First-principles data

harmonic transition-state theory on r2SCAN+rVV10//rev-vdW-DF2 run on surface step OCHCH2CO* + O* → OCCH2CO* + OH* on the (100) face of iridium (remark: the same calculation in rev-vdW-DF2 missed its lab check on barriers) finished: log10 of the forward rate coefficient in s⁻¹ per surface site at 200 °C, for unit coverages of the reactants = 7.5, log10 of the forward rate coefficient in s⁻¹ per surface site at 300 °C, for unit coverages of the reactants = 8.4, log10 of the forward rate coefficient in s⁻¹ per surface site at 400 °C, for unit coverages of the reactants = 9.0, 300 °C reverse rate constant per site at unit coverages, log10(k/s⁻¹) = 2.4
harmonic transition-state theory on RPBE//rev-vdW-DF2 run on CH3NH2* → CH2NH2* + H* on D0₂₃-ZrAl3(110), Al-terminated finished: log10 k_fwd (s⁻¹) at 200 °C = -3.2, log10 k_fwd (s⁻¹) at 300 °C = -0.4, log10 k_fwd (s⁻¹) at 400 °C = 1.5, 300 °C reverse rate constant per site at unit coverages, log10(k/s⁻¹) = -0.5, log10 of the fraction of gas-phase collisions with the surface that lead to reaction at 300 °C = -11.8
harmonic transition-state theory on rev-vdW-DF2 run on conversion of adsorbed Hf(NH2)I3 and adsorbed hydrogen into adsorbed Hf(NH2)I2 and adsorbed HI on Hf/N-terminated HfN(100) (remark: this method missed its lab check on barriers; freeing the products takes more than this barrier; a reactant or product has no intact minimum) finished: log10 of the forward rate coefficient in s⁻¹ per surface site at 200 °C, for unit coverages of the reactants = -14.8, log10 of the forward rate coefficient in s⁻¹ per surface site at 300 °C, for unit coverages of the reactants = -9.9, log10 of the forward rate coefficient in s⁻¹ per surface site at 400 °C, for unit coverages of the reactants = -6.4
harmonic transition-state theory on rev-vdW-DF2 run on reaction Ru(acac)2(CO)2* → Ru(acac)2(CO)* + CO* on Ru(10-15) precovered with 5.9 O per nm², 1.69 nm² cell, acac: acetylacetonate (remark: this method missed its lab check on clean surfaces' barriers; the layer rearranges into a higher form than its reference, and a lower one may exist; the search may have missed a lower arrangement of the layer; may be too fast, as any rise to the separated fragments isn't counted) finished: log10 k_fwd (s⁻¹) at 200 °C = 11.9, log10 k_fwd (s⁻¹) at 300 °C = 12.1, log10 k_fwd (s⁻¹) at 400 °C = 12.3
harmonic transition-state theory on r2SCAN+rVV10//rev-vdW-DF2 run on surface reaction CH2CHN(CH2)CH2_ads → CH2CHNCH2_ads + CH2_ads on Ni2Al3(10-11), Al termination (remark: the same calculation in rev-vdW-DF2 missed its lab check on barriers) finished: log10 k_fwd (s⁻¹) at 200 °C = -3.7, log10 k_fwd (s⁻¹) at 300 °C = -0.6, log10 k_fwd (s⁻¹) at 400 °C = 1.6, 300 °C reverse rate constant per site at unit coverages, log10(k/s⁻¹) = -10.3
harmonic transition-state theory on r2SCAN+rVV10//rev-vdW-DF2 run on surface step CH2C(O)CHC(CH2)O* + O* → CH2C(O)CHC(CH)O* + OH* on the (100) face of rhodium (remark: the same calculation in rev-vdW-DF2 missed its lab check on barriers) finished: log10 of the forward rate coefficient in s⁻¹ per surface site at 200 °C, for unit coverages of the reactants = -0.7, log10 of the forward rate coefficient in s⁻¹ per surface site at 300 °C, for unit coverages of the reactants = 1.6, log10 of the forward rate coefficient in s⁻¹ per surface site at 400 °C, for unit coverages of the reactants = 3.3, 300 °C reverse rate constant per site at unit coverages, log10(k/s⁻¹) = 3.8
harmonic transition-state theory on r2SCAN+rVV10//rev-vdW-DF2 run on reaction Mo(PhMe)* → Mo* + PhMe* on Mo(110) (remark: the same calculation in rev-vdW-DF2 missed its lab check on barriers; an adsorbate's ring lies on the surface, and has nearly left its metal) finished: log10 k_fwd (s⁻¹) at 200 °C = 7.9, log10 k_fwd (s⁻¹) at 300 °C = 8.8, log10 k_fwd (s⁻¹) at 400 °C = 9.5
harmonic transition-state theory on r2SCAN+rVV10//rev-vdW-DF2 run on cyclo[CH(SiH)CHCHCHCH]* → Cp(ads) + SiH* on the Co/Si-terminated (110) surface of CoSi2 (remark: the same calculation in rev-vdW-DF2 missed its lab check on barriers) finished: log10 k_fwd (s⁻¹) at 200 °C = 6.7, log10 k_fwd (s⁻¹) at 300 °C = 8.1, log10 k_fwd (s⁻¹) at 400 °C = 9.0, 300 °C reverse rate constant per site at unit coverages, log10(k/s⁻¹) = 2.9